Formula & Symmetry & System & Theory & Result \\
\hline
MoSiO5 & P4/n & - & a learned potential, on a structure that the potential relaxed and DFT didn't & mean atomic volume of the structure optimised with a machine-learned potential and not with DFT 11.85 Å^3/atom; formation energy from a machine-learning potential on its own relaxed structure without DFT relaxation -2.412 eV/atom; MLIP energy above competing phases (MLIP-relaxed structure, no DFT relaxation) 70 meV atom⁻¹ \\
Al9O12(AsO4) & P3 & - & DFT-r2SCAN & net magnetization 0.00 μB/atom \\
Ca$_3$Pb$_2$SnTe$_6$ & C2/m & - & DFT-HSE06 & calculated energy band gap 1.81 eV \\
YWC$_2$ & Pnma & - & DFT-r2SCAN & bulk modulus K 215 GPa \\
SrCa$_2$Be$_2$ZnSi$_3$ & Cmcm & (1 0 1) slab & DFT (LDA) & work function φ 3.57 eV \\
Sc2CF2 & P-3m1 & interstitial H & r2SCAN+rVV10, against HSE06's band edges & donor level below the CBM 0.30 eV; acceptor CTL w.r.t. VBM 1.56 eV; min(E$_T$ − E$_V$, E$_C$ − E$_T$) for the deepest defect level 0.30 eV; H⁺ interstitial formation energy at the valence band edge -0.06 eV \\
Y$_{24}$FeSi$_7$ & Pm & - & DFT-r2SCAN & atomic volume 28.0 Å^3/atom \\
SrCaAlSbO$_6$ & Pc & - & DFT-r2SCAN & mass density 5.42 g/cc; cohesive energy E$_c$ 5.48 eV/atom \\